DFT results

formula	space group	functional	bulk modulus [GPa]
Au₆Ba₂InTl₅	Pm	r2SCAN	50